Computed values

We ran transition-state theory on rev-vdW-DF2//r²SCAN+rVV10 on the reaction Ru(PhEt)(Et-chd) → Ru(PhEt)* + Et-chd* (Ru(PhEt)(Et-chd) = (1-ethyl-1,4-cyclohexadiene)(ethylbenzene)ruthenium) at a full inhibitor layer of pyridine (bound by pyridine → C5H4N* + ½ H2; 4.5 per nm²), less one molecule per cell, on bare TiN(100) (1.78 nm² cell, gas at 10 Pa) (remark: not checked against measurements; from a constrained structure, not a true saddle; its electronic state is in doubt; with estimated vibrations) and found that its E<sub>a</sub>(from adsorbed state, 250 °C) in the Arrhenius rate law is 4.62 eV and its common logarithm of the forward reaction rate coefficient (per second, from the adsorbed state) at 250 °C is -30.6.
When the reaction O-H* + Hf(NMe2)4 → O-Hf(NMe2)3* + HNMe2 (Hf(NMe2)4 = tetrakis(dimethylamido)hafnium) at a full inhibitor layer of pivalic acid (bound by tBuCOOH + OH* → C5H9O2* + H2O; 3.3 per nm²) on amorphous HfO2 with 6.7 OH per nm² (1.19 nm² cell, gas at 10 Pa) is calculated with transition-state theory on HSE06-D3(BJ)//r²SCAN+rVV10 (remark: not checked against measurements; a surface atom is drawn up, over an unknown barrier; an unconfirmed saddle; one patch of a glass that a learned potential made; with estimated vibrations), the E<sub>a</sub>(from adsorbed state, 250 °C) in the Arrhenius rate law is 2.56 eV, the common logarithm of the forward reaction rate coefficient (per second, from the adsorbed state) at 250 °C is -14.7, the decadic logarithm of the reverse reaction rate constant, k in s⁻¹, at 250 °C is 7.4 and the log10 of the probability of reaction per gas-surface collision at 250 °C is -28.5.
We ran transition-state theory on rev-vdW-DF2//r²SCAN+rVV10 on the reaction [CH2O]* + Mo(NtBu)2(NMe2)2 → NMe2* + [CH2O]Mo(NtBu)2(NMe2)* (Mo(NtBu)2(NMe2)2 = bis(tert-butylimido)bis(dimethylamido)molybdenum) at a full inhibitor layer of trimethoxy(propyl)silane (bound by Si(nPr)(OMe)3 → SiC5H13O2* + CH2O* + ½ H2; 2.0 per nm²) on bare W(110) (1.48 nm² cell, gas at 10 Pa) (remark: not checked against measurements; an unconfirmed saddle; with estimated vibrations) and found that its E<sub>a</sub>(from adsorbed state, 250 °C) in the Arrhenius rate law is 2.60 eV, its common logarithm of the forward reaction rate coefficient (per second, from the adsorbed state) at 250 °C is -15.8, its decadic logarithm of the reverse reaction rate constant, k in s⁻¹, at 250 °C is 6.8 and its log10 of the forward rate per site in s⁻¹ at 250 °C, ignoring the reverse reaction is -25.2.
When the reaction O-H* + Ru(EtCp)2 → O-Ru(EtCp)* + EtCpH (Ru(EtCp)2 = bis(ethylcyclopentadienyl)ruthenium) at a full inhibitor layer of 1,3-dimethylimidazol-2-ylidene (bound by IMe + H* → C5H9N2*; 0.7 per nm²) on amorphous SiO2 with 4.1 OH per nm² (1.45 nm² cell, gas at 10 Pa) is calculated with transition-state theory on optB88-vdW//r²SCAN+rVV10 (remark: not checked against measurements; one patch of a glass that a learned potential made; the slab has a lower form; with estimated vibrations), the E<sub>a</sub>(from adsorbed state, 250 °C) in the Arrhenius rate law is 1.91 eV, the common logarithm of the forward reaction rate coefficient (per second, from the adsorbed state) at 250 °C is -7.3, the decadic logarithm of the reverse reaction rate constant, k in s⁻¹, at 250 °C is 4.2, the k<sub>B</sub> T² d ln k<sub>des</sub>/dT for the gaseous product at 250 °C is 1.76 eV, the log10 of the desorption rate constant of the gaseous product in s⁻¹ at 250 °C is 0.8 and the log10 of the forward rate per site in s⁻¹ at 250 °C, ignoring the reverse reaction is -9.8.
When the reaction Ru(PhEt)(Et-chd) → Ru(PhEt)* + Et-chd* (Ru(PhEt)(Et-chd) = (1-ethyl-1,4-cyclohexadiene)(ethylbenzene)ruthenium) at a full inhibitor layer of bis(dimethylamino)dimethylsilane (bound by SiMe2(NMe2)2 → SiC6H17N2* + ½ H2; 1.9 per nm²), less one molecule per cell, on clean Ru(0001) (1.57 nm² cell, gas at 10 Pa) is calculated with transition-state theory on r²SCAN+rVV10 (remark: not checked against measurements; with estimated vibrations), the E<sub>a</sub>(from adsorbed state, 250 °C) in the Arrhenius rate law is 0.89 eV, the base-10 logarithm of the Arrhenius A factor for reaction from the adsorbed precursor state in s⁻¹ at 250 °C is 13.1, the common logarithm of the forward reaction rate coefficient (per second, from the adsorbed state) at 250 °C is 4.5, the decadic logarithm of the reverse reaction rate constant, k in s⁻¹, at 250 °C is 5.4 and the log10 of the forward rate per site in s⁻¹ at 250 °C, ignoring the reverse reaction is 4.0.
We ran transition-state theory on optB88-vdW//r²SCAN+rVV10 on the reaction aniline → NHPh* + H* (by N-H scission, opening one of the surface's Si-Si bonds) on Si(100)-(2×1), with one OH and one H on each dimer, and every OH on the same side of the row (1.18 nm² cell, gas at 10 Pa) (remark: r2SCAN+rVV10 missed its lab check on sticking probabilities; the saddle covers only part of the step) and found that its E<sub>a</sub>(from adsorbed state, 250 °C) in the Arrhenius rate law is 1.26 eV, its common logarithm of the forward reaction rate coefficient (per second, from the adsorbed state) at 250 °C is 0.8, its decadic logarithm of the reverse reaction rate constant, k in s⁻¹, at 250 °C is -0.6 and its log10 of the forward rate per site in s⁻¹ at 250 °C, ignoring the reverse reaction is -5.3.
When the reaction PhPO3H2 → C6H6O3P* + H* (by O-H scission; PhPO3H2 = phenylphosphonic acid) on clean Cu(111) (0.88 nm² cell, gas at 10 Pa) is calculated with transition-state theory on r²SCAN+rVV10 (remark: this method missed its lab check on sticking probabilities), the E<sub>a</sub>(from adsorbed state, 250 °C) in the Arrhenius rate law is 0.34 eV, the base-10 logarithm of the Arrhenius A factor for reaction from the adsorbed precursor state in s⁻¹ at 250 °C is 13.0, the common logarithm of the forward reaction rate coefficient (per second, from the adsorbed state) at 250 °C is 9.7, the decadic logarithm of the reverse reaction rate constant, k in s⁻¹, at 250 °C is 3.8 and the log10 of the probability of reaction per gas-surface collision at 250 °C is 0.0.
When the reaction O-H* + MoO2Cl2 → O-MoO2Cl* + HCl at a full inhibitor layer of (dimethylamino)trimethylsilane (bound by SiMe3(NMe2) + H* → SiC3H9* + C2H7N; 3.4 per nm²), less one molecule per cell, on amorphous TiO2 with 4.1 OH per nm² (1.46 nm² cell, gas at 10 Pa) is calculated with transition-state theory on optB88-vdW//r²SCAN+rVV10 (remark: not checked against measurements; one patch of a glass that a learned potential made; with estimated vibrations), the E<sub>a</sub>(from adsorbed state, 400 °C) in the Arrhenius rate law is 0.67 eV, the common logarithm of the forward reaction rate coefficient (per second, from the adsorbed state) at 400 °C is 8.2, the decadic logarithm of the reverse reaction rate constant, k in s⁻¹, at 400 °C is 8.9 and the log10 of the probability of reaction per gas-surface collision at 400 °C is -4.2.
We ran transition-state theory on r²SCAN+rVV10 on the reaction N-H* + HfCl4 → N-HfCl3* + HCl at a full inhibitor layer of dichlorodimethylsilane (bound by SiMe2Cl2 + H* → SiC2H6Cl* + HCl; 2.6 per nm²) on a-Si<sub>3</sub>N<sub>4</sub> with 4.3 NH<sub>2</sub>/nm² and 4.3 NH/nm² (1.16 nm² cell, gas at 10 Pa) (remark: not checked against measurements; its edge-sharing tetrahedra may be unusually reactive; one patch of a glass that a learned potential made; the slab has a lower form; with estimated vibrations) and found that its E<sub>a</sub>(from adsorbed state, 250 °C) in the Arrhenius rate law is 1.37 eV, its base-10 logarithm of the Arrhenius A factor for reaction from the adsorbed precursor state in s⁻¹ at 250 °C is 13.1, its common logarithm of the forward reaction rate coefficient (per second, from the adsorbed state) at 250 °C is 0.0, its decadic logarithm of the reverse reaction rate constant, k in s⁻¹, at 250 °C is 4.2 and its log10 of the probability of reaction per gas-surface collision at 250 °C is -12.9.
When the reaction MoO2Cl* + H2 → MoHO2* + HCl on a-Ta<sub>2</sub>O<sub>5</sub> (4.7 OH/nm²) bearing O-MoO<sub>2</sub>Cl* from O-H* + MoO<sub>2</sub>Cl<sub>2</sub> → O-MoO<sub>2</sub>Cl* + HCl (1.27 nm² cell, gas at 10 Pa) is calculated with transition-state theory on optB88-vdW//r²SCAN+rVV10 (remark: not checked against measurements; one patch of a glass that a learned potential made; the precursor's own reaction is doubtful; the reference surface relaxed to a lower form; the slab has a lower form), the E<sub>a</sub>(from adsorbed state, 250 °C) in the Arrhenius rate law is 1.43 eV, the common logarithm of the forward reaction rate coefficient (per second, from the adsorbed state) at 250 °C is -3.6, the decadic logarithm of the reverse reaction rate constant, k in s⁻¹, at 250 °C is 9.6, the k<sub>B</sub> T² d ln k<sub>des</sub>/dT for the gaseous product at 250 °C is 0.33 eV, the log10 of the desorption rate constant of the gaseous product in s⁻¹ at 250 °C is 11.8 and the log10 of the probability of reaction per gas-surface collision at 250 °C is -16.6.
When the reaction Mo(CO)6 → Mo(CO)5* + CO on AlN(0001) fully covered by NH<sub>2</sub> and NH<sub>3</sub> in a 3:1 ratio, one per top Al site (1.00 nm² cell, gas at 10 Pa) is calculated with transition-state theory on HSE06-D3(BJ)//r²SCAN+rVV10 (remark: r2SCAN+rVV10 missed its lab check on sticking probabilities; the polar slab has an unscreened field), the E<sub>a</sub>(from adsorbed state, 250 °C) in the Arrhenius rate law is 1.36 eV, the common logarithm of the forward reaction rate coefficient (per second, from the adsorbed state) at 250 °C is 0.1, the decadic logarithm of the reverse reaction rate constant, k in s⁻¹, at 250 °C is 3.3 and the log10 of the probability of reaction per gas-surface collision at 250 °C is -13.0.
We ran transition-state theory on r²SCAN+rVV10 on the reaction O-H* + BuCN → O-(BuCN·H)* (BuCN = pentanenitrile) on a-Al<sub>2</sub>O<sub>3</sub> with an OH site density of 7.2 sites/nm² (1.11 nm² cell, gas at 10 Pa) (remark: this method missed its lab check on sticking probabilities; a higher saddle may lie on the way; one patch of a glass that a learned potential made; the slab has a lower form) and found that its E<sub>a</sub>(from adsorbed state, 250 °C) in the Arrhenius rate law is 1.25 eV, its base-10 logarithm of the Arrhenius A factor for reaction from the adsorbed precursor state in s⁻¹ at 250 °C is 11.6, its common logarithm of the forward reaction rate coefficient (per second, from the adsorbed state) at 250 °C is -0.4, its decadic logarithm of the reverse reaction rate constant, k in s⁻¹, at 250 °C is 5.2 and its log10 of the forward rate per site in s⁻¹ at 250 °C, ignoring the reverse reaction is -3.5.